{"compound": "Hf at the Σ3 (112)[1-10] symmetric tilt grain boundary in fcc Cu", "system": "substituting on the most open Cu site, one solute atom per 0.63 nm²", "method": "r2SCAN", "remark": "this method missed its lab check", "segregation energy from a substitutional site in bulk Cu (negative if bound) [eV]": -0.41}
{"compound": "AlN (aluminum nitride)", "system": "Li_Al-Hᵢ, charge -1, C3v symmetry, local vibrational mode: the highest of 2, mainly a stretch of N-H", "method": "r2SCAN", "remark": "the neighbours' giving way would lower it by roughly 1%", "anharmonic fundamental wavenumber (along this mode alone) [cm-1]": 3472, "anharmonic first-overtone wavenumber [cm-1]": 6848, "anharmonic fundamental wavenumber (with D in place of H) [cm-1]": 2546, "anharmonic H/D wavenumber ratio": 1.364, "anharmonic change of the wavenumber (from the harmonic one) [%]": -2.9}
{"compound": "(Sr, Ge) co-doped layered hexagonal GaN with 16.7% Sr and 16.7% Ge on the cation sites, layers held flat", "system": "stress-free, Ga₃₂Sr₈Ge₈N₄₈ SQS supercell, one configuration", "method": "PBEsol", "remark": "not checked against measurements", "energy relative to the wurtzite phase [meV per formula unit]": 405.4}
{"compound": "Mg_i in amorphous Ta₃₆Si₁₄N₅₀", "system": "largest-void insertion with ionic relaxation, mean of the per-site values", "method": "r2SCAN", "remark": "this method missed its lab check; a learned potential made the glass; some hops end in hardly any well; the glass settled further at some sites; an estimate, as the glass settled further at some sites; single hops understate the barrier to diffusion", "solution energy at the easiest hop's saddle (against bulk Mg) [eV]": 1.51}
{"compound": "Ge (germanium)", "system": "Al_Ge-N_Ge, at the measured lattice, charge 0, C3v symmetry, local vibrational mode: the 3rd highest of 4, shared by the defect's N and Al, 2-fold degenerate", "method": "RPBE", "harmonic wavenumber (64-site cell, one k-point) [cm-1]": 335}
{"compound": "HfZrO₄ (HZO)", "space_group": "Pc, No. 7", "system": "Sc_Hf-Ta_Hf, polar orthorhombic phase, Hf and Zr in alternate (001) planes, charge 0, atom: Ta with 7 O at 1.94 to 2.21 Å, part of the defect", "method": "r2SCAN", "Bader charge of Ta (ground state) [e]": 2.94}
{"compound": "HCOOH* → CHOH* + O* on Ru(10-15) with 1.2 nm⁻² of preadsorbed 1,3-cyclohexadiene", "system": "1.69 nm² cell, chd: 1,3-cyclohexadiene", "method": "optB88-vdW//rev-vdW-DF2", "remark": "the same calculation in rev-vdW-DF2 missed its lab check on clean surfaces' barriers; any barrier to entering the layer is left out", "energy of the transition state relative to the gas-phase reactant [eV]": -0.48}
{"compound": "rutile-phase GeO₂ (space group P42/mnm) with 2.08% of the Ge atoms replaced by Mo (7.5×10²⁰ cm⁻³)", "system": "periodic dopants in the neutral charge state, lattice vectors of the r2SCAN-relaxed undoped host, spin-orbit effects omitted", "method": "TASK on r2SCAN geometries", "remark": "not checked against measurements", "mean energy of the lowest minority-spin Mo d level in the conduction band (above the valence band edge) [eV]": 4.29, "bottom of the lowest minority-spin Mo d level in the conduction band (above the valence band edge) [eV]": 4.15, "top of the lowest minority-spin Mo d level in the conduction band (above the valence band edge) [eV]": 4.40, "filling of the lowest minority-spin Mo d level in the conduction band [%]": 0.0, "share on Mo of the lowest minority-spin Mo d level in the conduction band [%]": 80}
{"compound": "α-cristobalite SiO2(101) with 4.9 single silanols per nm²", "system": "band of the skeletal bend at Si bonded to two C, N and O (mixed with the Si-N stretch of N bonded to two C and Si; skeletal bend at N bonded to two C and Si; one mode per cell) at the reacting site after the step O-H* + SiMe3(NC4H8) → O-SiMe2(NC4H8)* + CH4, 1.6 nm² cell", "method": "rev-vdW-DF2", "remark": "not checked against measurements; the product may have lower forms; less sure, as it couples to atoms that were held", "infrared intensity (per cell, field normal to the surface) [km/mol]": 15}
{"compound": "β-Si₃N₄(0001) with 6.0 × 10¹⁴ F/cm² and 6.0 × 10¹⁴ NH/cm²", "system": "etch step (*N)2SiF2 + HCl(g) → (*N)SiClF2 + *NH (HCl breaking the Si-N back bond; once the site has reacted with 1 HF; the site also has a dative bond to *NH2), periodic slab with a lateral area of 1.50 nm²", "method": "rev-vdW-DF2//r2SCAN+rVV10", "remark": "r2SCAN+rVV10 missed its lab check on barriers", "activation barrier (from the adsorbed state) [eV]": 2.21, "transition-state energy (relative to the separated reactants) [eV]": 1.90}
{"compound": "N dangling bond plus added H (two Si back-bonds) near the Si₃N₄/Al₀.₂₅Ga₀.₇₅N polar-face interfaces", "system": "N-face (000-1) Al₀.₂₅Ga₀.₇₅N/a-Si₃N₄ interface 2, 3.4 Å into the Si₃N₄", "method": "HISS", "remark": "one site in one model; the defect moves or rebonds away from this site; its rebonding leaves an atom further out short of a bond; a lower structure may be missing; a form with H as a separate proton is probably lower; not checked against measurements", "binding energy (positive if bound) relative to a free H atom (Fermi level at the VBM of Al0.25Ga0.75N) [eV]": 2.66}
{"compound": "amorphous In-Ga-Zn-O (In:Ga:Zn = 2:3:1)", "system": "O atom (bonded to 2 In and 1 Ga; 2.82 Å from the defect) at interstitial H (charge -1; as a hydroxyl; nearest metals Ga at 2.3 Å, In at 2.8 Å, In at 2.8 Å, In at 2.9 Å and Ga at 2.9 Å)", "method": "HSE06 on r2SCAN geometries", "remark": "such values missed their lab check; a learned potential made the glass; metals trap two of the electrons, and in HSE06 such forms are almost never as stable as charge +1; includes a lasting rearrangement of the glass", "quadrupole coupling C_Q of ¹⁷O [MHz]": 4.36}
{"compound": "clean Ge(001)-2×1", "system": "reaction AsH3(g) → AsH2* + H* (dissociative adsorption; AsH2 goes to the Ge atom and H to the P atom) at the two atoms of one dimer (bare Ge and bare P), 2.56 nm² cell", "method": "rev-vdW-DF2//r2SCAN+rVV10", "remark": "r2SCAN+rVV10 missed its lab check on barriers; the adsorbed state is at another site", "activation barrier (from the adsorbed state) [eV]": 0.79}
{"compound": "4H-silicon carbide", "system": "substitutional vanadium impurity at the silicon site next to hydrogen at an interstitial site, at the h site of Si, total magnetic moment 2 μ_B for q = 0 and 1 μ_B for q = -1, metastable configuration for q = 0", "method": "DD-r2SCAN", "mass-weighted displacement ΔQ between the charge states (0/-1) [amu^½ Å]": 2.98, "largest displacement of an atom between the charge states (0/-1) [Å]": 1.55}
{"compound": "ZnO (zinc oxide)", "system": "As_O, spin state with total moment 1 μB for defect charge +4 and 0 μB for defect charge +3", "method": "DD-r2SCAN", "remark": "it has rearranged away from the named sites; one charge is never the lowest (negative U); the same atoms are lower as another defect; an unsure charge correction; such values missed their lab check", "relaxation energy (charge +4, from the geometry of charge +3) [eV]": 0.93, "Huang Rhys factor (charge +4, from the geometry of charge +3)": 37, "effective phonon energy (charge +4, along the +4/+3 configuration coordinate) [meV]": 21, "relaxation energy (charge +3, from the geometry of charge +4) [eV]": 1.02, "Huang Rhys factor (charge +3, from the geometry of charge +4)": 37, "effective phonon energy (charge +3, along the +4/+3 configuration coordinate) [meV]": 24}
{"compound": "the reaction hfac* + O* → CF3C(O)CC(CF3)O* + OH* on Ir(100)", "system": "hfac: hexafluoroacetylacetonate", "method": "harmonic transition-state theory on rev-vdW-DF2", "remark": "this method missed its lab check on barriers; the barrier may be too low, as DFT didn't follow the whole path", "log10 of the forward rate constant in s⁻¹ (200 °C, per site at unit coverages)": 4.3, "log10 of the forward rate constant in s⁻¹ (300 °C, per site at unit coverages)": 5.8, "log10 of the forward rate constant in s⁻¹ (400 °C, per site at unit coverages)": 6.8, "log10 of the backward rate constant in s⁻¹ (300 °C, per site at unit coverages)": 3.6}
{"compound": "rhombohedral ZnInGaO₄ (indium gallium zinc oxide)", "space_group": "R3m, No. 160", "system": "Br_O, ordered cell, site: O (nearest neighbors 1 Ga, 3 Zn), charge state: +1, defect conc.: 1e20 cm^-3, carrier scattering excluded, directional avg.", "method": "PBEsol (partly with r2SCAN force constants) + T-matrix and Boltzmann transport", "remark": "the same calculation in r2SCAN missed its lab check on dopants that give free carriers; the defect's scattering is probably a little low; the real, disordered material conducts heat much less well", "lattice thermal conductivity at 200 K [W/(m K)]": 27.9, "lattice thermal conductivity at 400 K [W/(m K)]": 12.9, "lattice thermal conductivity at 600 K [W/(m K)]": 8.60}
{"compound": "amorphous Ga₂O₃ (a-Ga₂O₃)", "system": "O atom (bonded to 3 Ga; 2.45 Å from the defect) (the lower in coupling of 2 such) at an O vacancy holding two H (charge 0; as two H on metals; the missing O was bonded to 3 Ga; nearest metals Ga at 1.9 Å, Ga at 2.2 Å, Ga at 2.6 Å, Ga at 2.7 Å and Ga at 2.9 Å)", "method": "r2SCAN", "remark": "such values missed their lab check; a learned potential made the glass", "quadrupole coupling C_Q of ¹⁷O [MHz]": 5.07, "field-gradient asymmetry η": 0.43}
{"compound": "hexagonal germanium dioxide", "system": "Al_Ge-N_O, charge +1, spin 1/2, about C1 symmetry, nucleus: Al with 3 O at 1.68 to 1.89 Å and 1 N at 1.94 Å, part of the defect, 1.94 Å from the atom with the most spin", "method": "r2SCAN on HSE06 geometries", "quadrupole coupling eQVzz/h of ²⁷Al [MHz]": -18.0, "net spin on the atom (in its Voronoi cell) [electrons]": -0.002}
{"compound": "slab of hexagonal wurtzite Al₀.₈₆B₀.₁₄N(0001) in contact on both sides with the (0001) surface of short-circuited titanium electrodes", "system": "film thickness 8 cation layers, ordered zigzag chains of the minor cation, hcp Ti constrained to the film's in-plane lattice, one domain", "method": "r2SCAN+rVV10", "remark": "not checked against measurements; an electrode reconstructed; an interface reacted", "out-of-plane electric field in the film (negative if it opposes the polarization) [MV/cm]": 0.0}
{"compound": "gas-phase abstraction step Co(TMEDA)Cl₂ + CH₃ → Co(CH₃N(CH₂)CH₂CH₂N(CH₃)CH₃)Cl₂ + CH₄", "system": "tmeda: tetramethylethylenediamine", "method": "transition-state theory with Eckart tunneling on PBE0-D3(BJ)//ωB97X-D3(BJ)", "remark": "not checked against measurements; spin-contaminated", "log10 of the rate constant in cm³ molecule⁻¹ s⁻¹ (100 °C, high-pressure limit)": -17.6, "log10 of the rate constant in cm³ molecule⁻¹ s⁻¹ (200 °C, high-pressure limit)": -16.9, "log10 of the rate constant in cm³ molecule⁻¹ s⁻¹ (300 °C, high-pressure limit)": -16.4, "log10 of the rate constant in cm³ molecule⁻¹ s⁻¹ (400 °C, high-pressure limit)": -15.9}
{"compound": "H₂O₂-mediated cleavage of the Si-N bond of the silicon nitride cluster model Si(NH₂)₃-N(SiH₃)₂ in water, the O-O bond of H₂O₂ staying intact", "system": "associative attack at 1 molar etchant, with 3 more water molecules included explicitly", "method": "ωB97M-V/C-PCM//B3LYP-D4", "remark": "this method missed its lab check; no saddle was found, so a constrained structure stands in for it", "Gibbs energy of the fourth transition state relative to the separated reactants (Si-N breaks, 25 °C) [kJ/mol]": 69.3}
{"compound": "second transition state in the aqueous cleavage of the Si-O bond of Si(CH2Cl)(CH3)2-OSiH3 (a cluster model of a silylated oxide or low-k film) by HF", "system": "3 further explicit waters, etchant at 1 mol/L, associative path; at this point: Si-O breaks and 2 H transfers", "method": "ωB97M-V/SMD//B3LYP-D4", "Si-O Wiberg bond order (bond to the leaving group)": 0.47, "intrinsic atomic orbital charge on the central Si [e]": 1.54, "intrinsic atomic orbital charge on the leaving O [e]": -1.00}
{"compound": "H₂S-covered zinc-blende ZnS(110) (one molecule per topmost Zn, degree of dissociation into SH and H equal to 1/3)", "system": "band of the antisymmetric S-H stretch of hydrogen-bonded SH2 bonded to Zn (one mode per cell) at the reacting site after the step S-H* + MoO2Cl2 → S-MoO2Cl* + HCl, lateral cell size 1.2 nm²", "method": "r2SCAN+rVV10", "remark": "the product may have lower forms", "harmonic wavenumber [cm-1]": 2323, "harmonic wavenumber with D in place of H [cm-1]": 1671}
{"compound": "interstitial H near the SiO₂/GaN(1-100) interface", "system": "depth of 2.9 Å in amorphous SiO₂ from interface 2, 1 O neighbor(s) in charge state +1, 2 Ga neighbor(s) in charge state -1", "method": "TASK", "remark": "one site in one model; a metastable level in HSE06; its depth differs with its charge; the same calculation in HSE06 missed its lab check", "transition level above valence band of GaN (0/-1) [eV]": 2.09}
{"compound": "Pd single adatom on anatase TiO₂ (101), no adsorbates", "method": "rev-vdW-DF2", "remark": "the same calculation in r2SCAN+rVV10 missed its lab check on metal adatoms", "adsorption energy from the free atom (negative if bound) [eV]": -1.833}
{"compound": "amorphous In-Ga-Zn-O (In:Ga:Zn = 3:1:2)", "system": "nearest metal to an H on metal at an O vacancy holding one H (charge +1)", "method": "LAK on r2SCAN geometries", "remark": "such values missed their lab check; a learned potential made the glass; some sites include a lasting rearrangement of the glass", "size of the quadrupole coupling C_Q of ⁶⁷Zn (mean over 9 sites where that is Zn) [MHz]": 18.8, "size of the quadrupole coupling C_Q of ⁶⁷Zn (lowest of 9 sites where that is Zn) [MHz]": 7.5, "size of the quadrupole coupling C_Q of ⁶⁷Zn (highest of 9 sites where that is Zn) [MHz]": 34.9, "scatter (1σ) of the size of the quadrupole coupling C_Q of ⁶⁷Zn (over 9 sites where that is Zn) [MHz]": 7.9}
{"compound": "elementary step SiH₄* → SiH₃* + H* on I-covered Mo(321) with 6.3 preadsorbed I atoms per nm²", "system": "simulation cell of 1.11 nm² in the surface plane", "method": "harmonic transition-state theory on r2SCAN+rVV10//rev-vdW-DF2", "remark": "the same calculation in rev-vdW-DF2 missed its lab check on clean surfaces' barriers", "log10 of the backward rate constant in s⁻¹ (300 °C, per site at unit coverages)": 2.2, "log10 of the reaction probability per collision from the gas (300 °C, if the layer doesn't block it)": 0.0}
{"compound": "gaseous Co(NH2)2Cl2", "method": "PW6B95-D3(BJ)//ωB97X-D3(BJ)", "remark": "a ground state's spin is unsure", "energy of the quartet relative to the sextet [kJ/mol]": 1.0, "energy of the doublet relative to the sextet [kJ/mol]": 27.6}
{"compound": "amorphous indium zinc oxide with an atomic In:Zn ratio of 1:1", "system": "In atom (bonded to 5 O and 1 H; to 6 O without the defect; 2.03 Å from the defect) at an O vacancy holding two H (charge +2; as one H on metal and a hydroxyl; the missing O was bonded to 3 In and 1 Zn; nearest metals Zn at 1.8 Å, In at 2.2 Å, In at 2.3 Å, In at 2.8 Å and In at 3.0 Å)", "method": "HSE06 on r2SCAN geometries", "remark": "such values missed their lab check, which had only other elements; a learned potential made the glass", "quadrupole coupling C_Q of ¹¹⁵In [MHz]": 241}
{"compound": "cubic TiN (titanium nitride)", "space_group": "Fm-3m, No. 225", "system": "(100) cleavage through a layer of substitutional Cr on Ti sites, 2.79 Cr/nm² (1 per 4 in-plane primitive cells), charge-neutral cell, cleaved between planes 2.12 Å apart, Ti and N in the outermost layer of both faces", "method": "RPBE on rescaled r2SCAN geometries", "remark": "not checked against measurements", "change in the relaxed work of separation per Cr atom (its segregation energy from the crystal to the new surface, negative if it embrittles) [eV]": -0.09, "relative change in the relaxed work of separation (from the pure crystal's) [%]": -2.0, "relaxed work of separation (both faces together) [J/m²]": 2.00}
{"compound": "CoSi₂(110) slab with Co/Si termination carrying adsorbed Co(CH₃CH(CH₃)NCHCNCH(CH₃)CH₃)", "method": "optB88-vdW//rev-vdW-DF2", "remark": "the same calculation in rev-vdW-DF2 missed its lab check", "formation energy (against Co(s), CH4(g), NH3(g) and H2(g)) [eV]": 5.17}